Computed values

[LAK on r²SCAN geometries] amorphous Ga-Zn oxide (Ga:Zn = 1:1), Ga atom (neighbours O at 1.77, 1.88, 1.90 and 1.92 Å; nearest metal Ga at 2.79 Å; 2.38 Å from the defect) at an O vacancy holding two H (charge +1; as two H on metals; the missing O was bonded to 2 Ga and 1 Zn; nearest metals Ga at 2.0 Å, Zn at 2.0 Å, Ga at 2.4 Å, Zn at 3.1 Å and Ga at 3.2 Å) (remark: a learned potential made the glass; the structure isn't a minimum in HSE06; the isotropic part lacks core polarization; this form is never the stable one in HSE06): isotropic ⁶⁹Ga hyperfine coupling = -26.0 MHz, principal ⁶⁹Ga hyperfine value (smallest in size) = -21.7 MHz, principal ⁶⁹Ga hyperfine value (middle in size) = -27.6 MHz, principal ⁶⁹Ga hyperfine value (largest in size) = -28.8 MHz
[DFT-r2SCAN] glassy Ga2O3, Ga atom (neighbours O at 1.88, 1.91, 1.93 and 2.09 Å; H at 1.69 Å; nearest metal Ga at 2.84 Å; 1.69 Å from the defect) at an O vacancy holding one H (charge 0; as H on metal; the missing O was bonded to 3 Ga; nearest metals Ga at 1.6 Å, Ga at 1.8 Å, Ga at 2.0 Å, Ga at 3.2 Å and Ga at 3.4 Å) (remark: not checked against measurements; a learned potential made the glass; this method's Ga and In couplings were 30 to 70% too small in two measured radicals; the isotropic part lacks core polarization; this form is never the stable one in HSE06): isotropic ⁶⁹Ga hyperfine coupling = 1025 MHz, principal ⁶⁹Ga hyperfine value (smallest in size) = 990 MHz, principal ⁶⁹Ga hyperfine value (middle in size) = 993 MHz, principal ⁶⁹Ga hyperfine value (largest in size) = 1093 MHz
[HSE06 on r²SCAN geometries] amorphous Ga-Zn oxide (Ga:Zn = 2:1), Ga atom (neighbours O at 1.81, 1.84, 1.86 and 1.86 Å; nearest metal Zn at 3.12 Å; 4.67 Å from the defect) at an O vacancy (charge +1; the missing O was bonded to 2 Ga and 1 Zn; nearest metals Zn at 1.6 Å, Ga at 1.7 Å, Ga at 3.1 Å, Ga at 3.3 Å and Ga at 3.3 Å) (remark: not checked against measurements; a learned potential made the glass; this method's Ga and In couplings were 30 to 70% too small in two measured radicals; the isotropic part lacks core polarization; this form is never the stable one in HSE06): isotropic ⁶⁹Ga hyperfine coupling = 39.5 MHz, principal ⁶⁹Ga hyperfine value (smallest in size) = 37.9 MHz, principal ⁶⁹Ga hyperfine value (middle in size) = 38.2 MHz, principal ⁶⁹Ga hyperfine value (largest in size) = 42.4 MHz
[DFT-r2SCAN] amorphous In-Ga-Zn oxide (In:Ga:Zn = 1:4:1), Ga atom (neighbours O at 1.83, 1.86, 1.88 and 1.90 Å; nearest metal Zn at 2.84 Å; 4.01 Å from the defect) at an O vacancy (charge +1; the missing O was bonded to 3 Ga; nearest metals Ga at 1.6 Å, Ga at 1.8 Å, Ga at 2.4 Å, Ga at 3.6 Å and Ga at 3.7 Å) (remark: not checked against measurements; a learned potential made the glass; this method's Ga and In couplings were 30 to 70% too small in two measured radicals; the isotropic part lacks core polarization; this form is never the stable one in HSE06): isotropic ⁶⁹Ga hyperfine coupling = 64.1 MHz, principal ⁶⁹Ga hyperfine value (smallest in size) = 59.5 MHz, principal ⁶⁹Ga hyperfine value (middle in size) = 60.1 MHz, principal ⁶⁹Ga hyperfine value (largest in size) = 72.7 MHz
[DFT-r2SCAN] amorphous indium gallium oxide with an atomic In:Ga ratio of 1:5, Ga atom (neighbours O at 1.81, 1.84 and 1.87 Å; nearest metal Ga at 2.80 Å; 1.69 Å from the defect) with the most spin in its sphere at an O vacancy (charge +1; the missing O was bonded to 3 Ga; nearest metals Ga at 1.7 Å, Ga at 1.9 Å, Ga at 2.3 Å, In at 3.5 Å and Ga at 3.7 Å) (remark: not checked against measurements; a learned potential made the glass; this method's Ga and In couplings were 30 to 70% too small in two measured radicals; the isotropic part lacks core polarization; this form is never the stable one in HSE06): isotropic ⁶⁹Ga hyperfine coupling = 1210 MHz, principal ⁶⁹Ga hyperfine value (smallest in size) = 1142 MHz, principal ⁶⁹Ga hyperfine value (middle in size) = 1147 MHz, principal ⁶⁹Ga hyperfine value (largest in size) = 1341 MHz
[LAK on r²SCAN geometries] amorphous gallium zinc oxide with an atomic Ga:Zn ratio of 1:5, Ga atom (neighbours O at 1.86, 1.86 and 1.87 Å; nearest metal Zn at 2.96 Å; 1.63 Å from the defect) with the most spin in its sphere at an O vacancy (charge +1; the missing O was bonded to 2 Ga and 1 Zn; nearest metals Ga at 1.6 Å, Zn at 2.0 Å, Ga at 2.9 Å, Zn at 3.0 Å and Ga at 3.4 Å) (remark: not checked against measurements; a learned potential made the glass; the isotropic part lacks core polarization; this form is never the stable one in HSE06): isotropic ⁶⁹Ga hyperfine coupling = 1983 MHz, principal ⁶⁹Ga hyperfine value (smallest in size) = 1909 MHz, principal ⁶⁹Ga hyperfine value (middle in size) = 1912 MHz, principal ⁶⁹Ga hyperfine value (largest in size) = 2129 MHz
[LAK on r²SCAN geometries] amorphous Ga-Zn oxide (Ga:Zn = 5:1), Ga atom (neighbours O at 1.87, 1.88, 1.89 and 1.89 Å; nearest metal Ga at 2.92 Å; 1.98 Å from the defect) at an O vacancy (charge +1; the missing O was bonded to 2 Ga and 1 Zn; nearest metals Ga at 1.9 Å, Ga at 2.0 Å, Zn at 2.5 Å, Ga at 3.0 Å and Ga at 3.2 Å) (remark: not checked against measurements; a learned potential made the glass; the isotropic part lacks core polarization; this form is never the stable one in HSE06): isotropic ⁶⁹Ga hyperfine coupling = 380 MHz, principal ⁶⁹Ga hyperfine value (smallest in size) = 357 MHz, principal ⁶⁹Ga hyperfine value (middle in size) = 358 MHz, principal ⁶⁹Ga hyperfine value (largest in size) = 425 MHz
[DFT-r2SCAN] a-InGaZnO4 (low density, 5.24 g/cc), Ga atom (neighbours O at 1.80, 1.82, 1.91 and 1.92 Å; nearest metal In at 3.10 Å; 4.67 Å from the defect) at an O vacancy (charge +1; the missing O was bonded to 1 In, 1 Ga and 2 Zn; nearest metals In at 1.9 Å, Zn at 2.3 Å, Zn at 2.4 Å, Ga at 2.7 Å and Zn at 3.6 Å) (remark: not checked against measurements; a learned potential made the glass; this method's Ga and In couplings were 30 to 70% too small in two measured radicals; the isotropic part lacks core polarization; this form is never the stable one in HSE06): isotropic ⁶⁹Ga hyperfine coupling = 93.3 MHz, principal ⁶⁹Ga hyperfine value (smallest in size) = 90.1 MHz, principal ⁶⁹Ga hyperfine value (middle in size) = 90.6 MHz, principal ⁶⁹Ga hyperfine value (largest in size) = 99.3 MHz
[DFT-r2SCAN] amorphous In-Ga-Zn oxide (In:Ga:Zn = 1:2:1), Ga atom (neighbours O at 1.81, 1.83 and 1.87 Å; nearest metal Ga at 3.12 Å; 1.88 Å from the defect) with the most spin in its sphere at an O vacancy (charge +1; the missing O was bonded to 2 Ga and 1 Zn; nearest metals Ga at 1.9 Å, Zn at 1.9 Å, Ga at 1.9 Å, Ga at 3.1 Å and Ga at 3.3 Å) (remark: not checked against measurements; a learned potential made the glass; the structure isn't a minimum in HSE06; this method's Ga and In couplings were 30 to 70% too small in two measured radicals; the isotropic part lacks core polarization; this form is never the stable one in HSE06): isotropic ⁶⁹Ga hyperfine coupling = 887 MHz, principal ⁶⁹Ga hyperfine value (smallest in size) = 841 MHz, principal ⁶⁹Ga hyperfine value (middle in size) = 841 MHz, principal ⁶⁹Ga hyperfine value (largest in size) = 979 MHz
[DFT-r2SCAN] amorphous indium gallium zinc oxide with an atomic ratio of In:Ga:Zn = 1:3:2, Ga atom (neighbours O at 1.87, 1.88 and 1.89 Å; nearest metal Zn at 2.90 Å; 1.75 Å from the defect) with the most spin in its sphere at an O vacancy (charge +1; the missing O was bonded to 2 Ga and 2 Zn; nearest metals Zn at 1.6 Å, Ga at 1.8 Å, Ga at 2.3 Å, Zn at 2.4 Å and Ga at 3.4 Å) (remark: not checked against measurements; a learned potential made the glass; this method's Ga and In couplings were 30 to 70% too small in two measured radicals; the isotropic part lacks core polarization; this form is never the stable one in HSE06): isotropic ⁶⁹Ga hyperfine coupling = 2212 MHz, principal ⁶⁹Ga hyperfine value (smallest in size) = 2147 MHz, principal ⁶⁹Ga hyperfine value (middle in size) = 2151 MHz, principal ⁶⁹Ga hyperfine value (largest in size) = 2338 MHz
[HSE06 on r²SCAN geometries] amorphous indium gallium zinc oxide with an atomic ratio of In:Ga:Zn = 1:3:6, Ga atom (neighbours O at 1.83, 1.84 and 1.88 Å; nearest metal Ga at 2.78 Å; 1.69 Å from the defect) with the most spin in its sphere at an O vacancy (charge +1; the missing O was bonded to 2 Ga and 1 Zn; nearest metals Ga at 1.7 Å, Ga at 1.8 Å, Zn at 2.6 Å, Zn at 3.2 Å and Ga at 3.3 Å) (remark: not checked against measurements; a learned potential made the glass; this method's Ga and In couplings were 30 to 70% too small in two measured radicals; the isotropic part lacks core polarization; this form is never the stable one in HSE06): isotropic ⁶⁹Ga hyperfine coupling = 846 MHz, principal ⁶⁹Ga hyperfine value (smallest in size) = 782 MHz, principal ⁶⁹Ga hyperfine value (middle in size) = 785 MHz, principal ⁶⁹Ga hyperfine value (largest in size) = 970 MHz
[HSE06 on r²SCAN geometries] amorphous In-Ga oxide (In:Ga = 3:1), Ga atom (neighbours O at 1.85, 1.86 and 1.92 Å; nearest metal In at 3.16 Å; 1.8 Å from the defect) with the most spin in its sphere at an O vacancy (charge +1; the missing O was bonded to 2 In and 1 Ga; nearest metals Ga at 1.8 Å, In at 2.5 Å, In at 2.6 Å, Ga at 2.9 Å and In at 3.6 Å) (remark: not checked against measurements; a learned potential made the glass; it may ionize in a larger cell; this method's Ga and In couplings were 30 to 70% too small in two measured radicals; the isotropic part lacks core polarization; this form is never the stable one in HSE06): isotropic ⁶⁹Ga hyperfine coupling = 2264 MHz, principal ⁶⁹Ga hyperfine value (smallest in size) = 2192 MHz, principal ⁶⁹Ga hyperfine value (middle in size) = 2193 MHz, principal ⁶⁹Ga hyperfine value (largest in size) = 2408 MHz
[DFT-r2SCAN] amorphous indium gallium zinc oxide with an atomic ratio of In:Ga:Zn = 3:1:1, Ga atom (neighbours O at 1.83, 1.83, 1.91 and 1.92 Å; H at 1.95 Å; nearest metal Ga at 3.04 Å; 1.95 Å from the defect) at interstitial H (charge 0; as H on metal; nearest metals In at 1.9 Å, Ga at 2.0 Å, Zn at 2.4 Å, In at 3.5 Å and Zn at 3.6 Å) (remark: a learned potential made the glass; the structure isn't a minimum in HSE06; this method's Ga and In couplings were 30 to 70% too small in two measured radicals; the isotropic part lacks core polarization; this form is never the stable one in HSE06): isotropic ⁶⁹Ga hyperfine coupling = -148 MHz, principal ⁶⁹Ga hyperfine value (smallest in size) = -130 MHz, principal ⁶⁹Ga hyperfine value (middle in size) = -153 MHz, principal ⁶⁹Ga hyperfine value (largest in size) = -160 MHz
[LAK on r²SCAN geometries] amorphous indium gallium oxide with an atomic In:Ga ratio of 1:2, Ga atom (neighbours O at 1.86, 1.89, 2.00, 2.03, 2.08 and 2.24 Å; nearest metal Ga at 2.77 Å; 4.28 Å from the defect) at interstitial H (charge 0; as H on metal; nearest metals Ga at 2.0 Å, Ga at 2.7 Å, Ga at 2.8 Å, Ga at 3.0 Å and Ga at 3.1 Å) (remark: a learned potential made the glass; the isotropic part lacks core polarization; this form is never the stable one in HSE06): isotropic ⁶⁹Ga hyperfine coupling = 17.9 MHz, principal ⁶⁹Ga hyperfine value (smallest in size) = 16.9 MHz, principal ⁶⁹Ga hyperfine value (middle in size) = 16.9 MHz, principal ⁶⁹Ga hyperfine value (largest in size) = 20.0 MHz
[LAK on r²SCAN geometries] amorphous indium gallium zinc oxide with an atomic ratio of In:Ga:Zn = 2:3:1, Ga atom (neighbours O at 1.88, 1.88 and 1.88 Å; nearest metal Ga at 3.01 Å; 2.19 Å from the defect) with the most spin in its sphere at an O vacancy (charge +1; the missing O was bonded to 2 Ga and 1 Zn; nearest metals Ga at 1.8 Å, Zn at 2.1 Å, Ga at 2.2 Å, Zn at 2.8 Å and Ga at 3.2 Å) (remark: not checked against measurements; a learned potential made the glass; it may ionize in a larger cell; the isotropic part lacks core polarization; this form is never the stable one in HSE06): isotropic ⁶⁹Ga hyperfine coupling = 2835 MHz, principal ⁶⁹Ga hyperfine value (smallest in size) = 2769 MHz, principal ⁶⁹Ga hyperfine value (middle in size) = 2770 MHz, principal ⁶⁹Ga hyperfine value (largest in size) = 2966 MHz